DFT results

Task: estimate the RPBE result for the Mo monomer on Cu(111) with a quarter of the first-layer atoms replaced by Bi (remark: the same calculation in r2SCAN+rVV10 missed its lab check on metal adatoms; the adatom is metastable, as it's lower once it enters or rearranges the surface; functionals disagree on its spin; the added element's arrangement is assumed).
Answer: adsorption energy relative to the free atom (negative = bound) -2.198 eV